amorphous mixed oxide of indium, gallium and zinc in the atomic proportions 1:1:2, H on metal at an O vacancy holding one H (charge +1) | DFT-r2SCAN (remark: such values missed their lab check, which had only other elements; a learned potential made the glass; some sites include a lasting rearrangement of the glass) | mean abs(C_Q) for ²H over 24 sites 0.055 MHz | ²H nuclear quadrupole coupling constant C_Q (absolute value, minimum over 24 sites) 0.034 MHz | highest absolute value of C_Q(²H) across 24 sites 0.083 MHz | spread (1 s.d.) in the absolute value of the nuclear quadrupole coupling constant C_Q of ²H among 24 sites 0.014 MHz | size of the quadrupole coupling C_Q of ²H, mean over the 5 sites where it's bonded to 1 Ga and 1 Zn 0.067 MHz | size of the quadrupole coupling C_Q of ²H, mean over the 6 sites where it's bonded to 1 In and 1 Zn 0.044 MHz
rock-salt ZnO with 1 Be for Zn in 16 formula units, stress-free | DFT (LDA) (remark: not checked against measurements) | energy relative to 0.937 wurtzite ZnO + 0.063 wurtzite BeO 304.7 meV per formula unit
ZrC (space group Fm-3m), K on Zr's site, rich limits set by the pure elements or spontaneous vacancies, ignoring other compounds | optB86b-vdW on r²SCAN geometries (remark: not checked against measurements) | solution energy of K under Zr-rich conditions, relative to bulk K 8.51 eV | solution energy of K under C-rich conditions, relative to bulk K 7.32 eV
reaction Cu(dmap)2* → Cu(CH₃N(CH₃)CH₂CH(CH₂)O)(dmap)* + H* on Al-terminated θ-CuAl₂(001) precovered with 5.5 C₂H₅ per nm², 1.83 nm² cell, dmap: 1-dimethylamino-2-propoxide | rev-vdW-DF2 (remark: the surface itself rearranges; the layer rearranges into a higher form than its reference, and a lower one may exist) | length of the breaking C-H bond in the transition state 1.60 Å | ν_imag of the transition state (magnitude, slab frozen) 1262 cm⁻¹ | total net Bader charge of the adsorbed species in the TS geometry -2.69 e | ΔZPE‡ (forward) -0.21 eV
third transition state for Si–O bond cleavage in Si(OH)₂F-OSi(OH)₃ (SiO₂ cluster model) by H₃PO₄ in water, no further explicit waters, etchant at 1 mol/L, associative path; at this point: Si-O breaks | ωB97M-V/SMD//B3LYP-D4 | bond order (Wiberg) of the Si–O linkage to the departing fragment 0.20 | IAO partial charge of the central Si 1.98 e | IAO partial charge of the leaving oxygen atom -0.86 e
gas-phase proton-transfer reaction Ti(OH)₃Br + H₂O → Ti(OH)₄ + HBr | r²SCAN-D4//ωB97X-D3(BJ) (remark: the same calculation in ωB97M-V missed its lab check on transition metals' reaction enthalpies) | H(products) − H(reactants) at 298 K 33.7 kJ mol⁻¹
Ru₂Al₃ (space group I4/mmm), Mn impurity, rich limits set by the pure elements or spontaneous vacancies, ignoring other compounds | optB86b-vdW on r²SCAN geometries (remark: the same calculation in r2SCAN missed its lab check; this route is in doubt) | equilibrium E_a for Ru-vacancy-assisted diffusion from the ground-state site, Ru-rich 6.47 eV | activation energy for Al-vacancy-mediated diffusion at equilibrium under Ru-rich conditions, referenced to the most stable site 2.67 eV | activation energy for Ru-vacancy-mediated diffusion at equilibrium under Al-rich conditions, referenced to the most stable site 3.77 eV | equilibrium E_a for Al-vacancy-assisted diffusion from the ground-state site, Al-rich 5.55 eV
gas-phase dissociative ionization e⁻ + MgCp(CF3) → MgCp⁺ + CF3 + 2 e⁻ | r²SCAN-D4//ωB97X-D3(BJ) (remark: not checked against measurements) | thermochemical threshold at 0 K 9.31 eV
initially clean, siloxane-terminated α-quartz SiO₂(0001) with 3.5 O/nm² replaced by F (2 F per O), 1.44 nm² cell | r²SCAN+rVV10 (remark: a rebuilt layer, which a real surface needn't reach; from a provisional projection) | initial mean ICOHP of the Si–O back bonds that survive modification, for surface Si that ends up lifted and bonded to 1 added F -9.12 eV | post-modification average ICOHP of the intact back-bonds to O from a raised surface Si coordinated to 1 added F -8.83 eV
a-InZnO (In:Zn = 1:3), O atom (bonded to 1 In and 3 Zn; 3.88 Å from the defect) at an O vacancy holding one H (charge +1; as H on metal; the missing O was bonded to 1 In and 3 Zn; nearest metals Zn at 1.7 Å, Zn at 2.2 Å, In at 2.2 Å, Zn at 2.5 Å and Zn at 3.2 Å) | DFT-r2SCAN (remark: not checked against measurements; a learned potential made the glass; without the cell's charged background, about 0.2 eV higher per unit of positive charge; with the core hole its sign may differ) | initial-state ΔBE(O 1s) vs. the O mean in the defect-free film -0.08 eV | O 1s binding energy shift in the initial-state approximation, relative to the same atom without the defect 0.07 eV
HfS2 (P-3m1) with Ta on 11.1% of the Hf sites (1.7×10²¹ cm⁻³), bulk layered crystal, periodic array of neutral dopants, at the undoped r2SCAN+rVV10 lattice, no spin-orbit coupling | TASK on r²SCAN+rVV10 geometries (remark: not checked against measurements; its carriers are neither clearly free nor bound) | minority-channel Ta d-level centroid in the conduction band, E − E_VBM 2.58 eV | bottom of the minority-spin Ta d level in the conduction band above the valence band edge 1.99 eV | E_top(Ta d, minority spin, in CB) − E_VBM 3.45 eV | electron filling of the minority-spin tantalum d level within the conduction band 0.0 % | localisation on Ta of the minority-spin Ta d level resonant in the conduction band 34 %
P-doped γ-InSe (space group R3m), 6.25% P on the Se sublattice, 1.1×10²¹ cm⁻³, bulk layered crystal, periodic array of neutral dopants, site beside 3 In (in its layer's lower half, along z), at the undoped r2SCAN+rVV10 lattice, site symmetry 3m, no spin-orbit coupling | LAK on r²SCAN+rVV10 geometries (remark: the same calculation in HSE06 missed its lab check; another form is close in energy, and other methods may prefer it) | calculated ΔE_g (undoped host, same hole density, jellium background) 0.022 eV | blue shift of the absorption edge of the undoped host at the same hole concentration in jellium 0.899 eV | optical effective mass for the same hole doping modelled by a uniform neutralising background instead of dopants 0.680 m_e | unscreened plasma energy of the undoped host at the same hole concentration with a jellium background 1.47 eV
monatomic chlorine adsorbed on the (100) facet of CoSi terminated by both Co and Si after adsorption of 16.2 silicon atoms per square nanometer, 1.17 nm² cell | rev-vdW-DF2 (remark: the surface itself rearranges; the layer rearranges into a lower form than its reference; the layer is metastable) | d(Cl_ads–Si_surf), shortest 2.09 Å
one Nb-for-Si substitution 5.1 Å deep in PtSi(011) with Si termination, axes b < a < c | rev-vdW-DF2 | height of the niobium atom over the uppermost atoms of the pristine surface -5.03 Å | off-site relaxation distance of niobium 0.45 Å | nearest Nb–Pt separation 2.54 Å | nearest Nb–Si separation 2.81 Å | atoms-in-molecules (AIM) charge of niobium 1.41 e | maximum host-atom displacement Δr_max 0.65 Å
alpha-Al2O3 (space group R-3c), N on O's site | DFT-r2SCAN (remark: this charge state isn't settled) | net atomic charge of N from Bader analysis, defect charge state +4 0.20 e
gaseous SiMe3(CF3), name: trimethyl(trifluoromethyl)silane | binary-encounter-Bethe (BEB) theory on G0W0 levels//ωB97X-D3(BJ) (remark: this method missed its lab check) | maximum total electron-impact ionization cross section 17.0 Å²
one NH₃ molecule on a free-standing h-BN monolayer with a pore of four hexagons fused like pyrene (16 atoms removed), each of the 10 pore-edge atoms saturated by one H, the relaxed defect's two sides differ, and one is called the upper, in its physisorption well on the way out below | HSE06-D3(BJ) on r²SCAN+rVV10 geometries | calculated E_g at Γ (122-atom periodic sheet) 5.64 eV
bilayer of GaSe-type GaInS2 (S-In-Ga-S from the bottom) on SnSe2 in AbC BccB stacking, sites lettered from the bottom, anions in capitals, strained to a common lattice | HSE06 on r²SCAN+rVV10 geometries (remark: not checked against measurements) | valence band maximum at 0.22 of the way from Γ to M relative to the upper vacuum level -6.049 eV | contribution of layer 1 from the bottom to the valence band maximum 100 % | contribution of layer 2 from the bottom to the valence band maximum 0.00 % | vacuum-aligned CBM at M (top-side vacuum reference) -4.665 eV | share of the CBM partial charge density in layer 1 from the bottom 98 % | share of the CBM partial charge density in layer 2 from the bottom 2 %
hydroxylated monoclinic ZrO2(001), with 7.5 bridging OH per nm², C atom (in C12H29N3Ta; bonded to 2 H, N and C; one of 4 alike) of the adsorbed product of the step O-H* + Ta(NtBu)(NEt2)3 → O-Ta(NtBu)(NEt2)2* + HNEt2, coverage 0.93 per nm² | r²SCAN+rVV10 (remark: the product may have lower forms) | min. C-H bond distance 1.09 Å | longest C–H bond length 1.10 Å | bond length d(C-N) 1.47 Å | bond length d(C-C) 1.52 Å | height above the topmost non-hydrogen atom of the adsorbate-free surface 3.9 Å
formation of CH₂OH* and H* from CH₃OH* on the Mo(321) slab with Cp preadsorbed at a surface density of 2.4 nm⁻², 1.67 nm² cell | rev-vdW-DF2 (remark: the layer has a lower arrangement that the search missed) | length of the breaking C-H bond in the transition state 1.46 Å | ν_imag of the transition state (magnitude, slab frozen) 1047 cm⁻¹ | total net Bader charge of the adsorbed species in the TS geometry -0.46 e | ΔZPE‡ (forward) -0.18 eV
hydroxylated monoclinic HfO2(-111), with 2.3 terminal OH and 2.3 bridging OH per nm², reaction O-SiH(NMe2)2* + H2O → O-SiH(NMe2)(OH)* + HNMe2 (co-reactant's ligand exchange; following O-H* + SiH(NMe2)3 → O-SiH(NMe2)2* + HNMe2; the grafted Si is bonded to one O of the surface), 1.31 nm² cell | RPBE//r²SCAN+rVV10 (remark: not checked against measurements; includes a rearrangement after desorption; the by-product is still bonded) | ΔE for desorption of the volatile product -1.06 eV
the reaction AlH3(N(CH3)3)* → AlH2(N(CH3)3)* + H* on Al-terminated RuAl(100) precovered with 2.5 (EtCp) per nm², 1.61 nm² cell | harmonic transition-state theory on r²SCAN+rVV10//rev-vdW-DF2 (remark: the same calculation in rev-vdW-DF2 missed its lab check on clean surfaces' barriers; the layer rearranges into a higher form than its reference, and a lower one may exist; the search may have missed a lower arrangement of the layer; may be too fast, as any rise to the separated fragments isn't counted) | decadic logarithm of the forward rate coefficient in s⁻¹ at 200 °C -1.4 | decadic logarithm of the forward rate coefficient in s⁻¹ at 300 °C 1.2 | decadic logarithm of the forward rate coefficient in s⁻¹ at 400 °C 3.1
4H-silicon carbide, defect pair of an As-for-Si substitution and a Sc-for-Si substitution, on the hexagonal site of Si and the quasi-cubic site of Si, net spin 1 μB at charge +1 and 0 μB at charge 0 | DD-r²SCAN + one-dimensional multiphonon theory with HSE06 coupling (remark: such values missed their lab check badly, and real capture can be far faster) | direct multiphonon hole capture cross-section at room temperature, charge state 0 2.3e-14 cm²
a-HfO₂/a-InGaZn₄O₇ stack, O atom (bonded to 1 H at 0.96 Å, 2 Zn at 2.10 to 2.14 Å and 1 In at 2.28 Å; bonded to the added H; 2.5 Å into the amorphous InGaZn4O7 from the interface) at an O vacancy with added 2 H (charge +4; 1.0 Å into the amorphous InGaZn4O7 from the interface) in a stack | r²SCAN ΔSCF on HSE06 geometries (remark: atoms' shifts narrowly missed their lab check; one small model of the interface; includes a wider rearrangement of the stack; the passivant doesn't stay bonded at the defect) | O 1s XPS peak shift toward higher binding energy from the average position inside the amorphous InGaZn₄O₇ before the defect is introduced 2.11 eV
uncovered (110) face of tantalum, Si atom (in C4H12NSi; bonded to N and 2 C, and to 3 Ta of the surface) of reacted SiMe2(NMe2)2 (split into C4H12NSi (on Ta), C2H5N (on Ta) and H (on Ta)), coverage 0.81 per nm² | PBEsol ΔSCF on r²SCAN+rVV10 geometries (remark: its lab check passed, but had no case like this; other products may be lower) | Si 2p3/2 binding energy (referenced to the Fermi level, calibrated to one measured line) 100.25 eV
AlN(0001), with three F for every four top Al atoms, O atom (bonded to C, and to Al of the surface) of intact adsorbed acetic acid, coverage 1.00 per nm² | r²SCAN on r²SCAN+rVV10 geometries (remark: the slab has an unscreened polarization field; a bond of the surface opens) | ground-state partial charge on O from Bader analysis -1.31 e | q_Bader(O) with the core hole (hole charge included) -0.76 e | adsorbate's uptake of Bader electrons in response to core ionisation (overstates the charge transfer) 0.19
niobium mononitride (space group P6̄m2), Geᵢ migration | DFT-r2SCAN | Bader charge of Ge in the lowest-energy configuration -0.38 e | Ge magnetic moment in the lowest-energy configuration 0 μB | defect relaxation volume in the ground state 23.0 Å3 | shortest Ge-N distance in the lowest-energy state 1.87 Å | shortest Ge-Nb distance in the lowest-energy state 2.40 Å
reaction Ni(CH2CHCH2)(Cp)* → Ni(CH2CHCH)(Cp)* + H* on Si-terminated NiSi2(111) precovered with 5.2 I per nm², 1.15 nm² cell | harmonic transition-state theory on rev-vdW-DF2 (remark: this method missed its lab check on clean surfaces' barriers; the barrier may be too high, as the path starts above the reactants' lowest state; the barrier may be too low, as DFT didn't follow the whole path; any barrier to entering the layer is left out; may be too fast, as any rise to the separated fragments isn't counted) | log₁₀ of the reaction probability per gas-surface collision at 300 °C, without blocking by the layer -4.0
the aqueous cleavage of the Si-O bond of Si(OH)2F-OSiH3 (a cluster model of SiO2) by HF2⁻, 1 further explicit water, etchant at 1 mol/L, associative path | PBE0-D3(BJ)/SMD//B3LYP-D4 (remark: this method missed its lab check; with so few waters the barrier may be far off) | maximum Gibbs energy rise from the reactants or any minimum to a later transition state at 25 °C 36.9 kJ mol⁻¹ | log10 of the Eyring rate constant per bond (s⁻¹) at 25 °C and 1 M etchant 6.3
a-GaZnO (Ga:Zn = 1:2), Ga atom (bonded to 4 O; to 5 O without the defect; 2.29 Å from the defect) at an O vacancy with one H 3.8 Å away (charge -1; as H on metal; the missing O was bonded to 2 Ga and 1 Zn; the metals nearest to the vacant site are Zn at 1.7 Å, Ga at 1.8 Å, Zn at 2.1 Å, Zn at 2.4 Å and Zn at 2.8 Å) | DFT-r2SCAN (remark: not checked against measurements; a learned potential made the glass; metals trap two of the electrons, and in HSE06 such forms are almost never as stable as charge +1; without the cell's charged background, about 0.2 eV higher per unit of positive charge; with the core hole its sign may differ) | initial-state ΔBE(Ga 1s) vs. the Ga mean in the defect-free film 0.04 eV | Ga 1s binding energy shift in the initial-state approximation, relative to the same atom without the defect -0.07 eV
Si₃N₄/Si(001), N vacancy with added 2 F (charge 0; spin moment 1 μB; at the interface; nearest its centre are F at 1.2 Å, F at 1.2 Å and Si at 1.9 Å) in a stack | PBEsol on HSE06 geometries (remark: atoms' shifts narrowly missed their lab check; one small model of the interface) | initial-state Si 2p core-electron binding energy shift (ΔCEBE) induced by the defect on one atom lying 3.0 Å from its centre, the lower in value of 2 classes at that radius 0.17 eV | defect-induced chemical shift of the silicon 2p binding energy (initial state, one atom, higher-valued of 2 environments at 3.0 Å from the defect centre) 0.26 eV | initial-state N 1s binding energy shift due to the defect, for a single atom 3.3 Å from the defect centre 0.29 eV | mean initial-state Si 2p core-electron binding energy shift (ΔCEBE) induced by the defect on 2 atoms lying 3.7 Å from its centre 0.16 eV | mean initial-state N 1s core-electron binding energy shift (ΔCEBE) induced by the defect on 2 atoms lying 3.7 Å from its centre 0.06 eV | initial-state Si 2p binding energy shift due to the defect, for a single atom 3.8 Å from the defect centre -0.20 eV
polar Pca2₁ orthorhombic Hf₀.₅Zr₀.₅O₂, (011) film at -1% biaxial strain, one quasi-random Hf16Zr16O64 cell, uniform polarization reversal with the polar and spacer layers swapping roles | r²SCAN+rVV10 (remark: this method missed its lab check; real films switch at far lower fields) | intrinsic coercive field from the maximum slope of the switching path, forward 14.2 MV/cm | E_c (intrinsic, max. path slope, backward) 14.3 MV/cm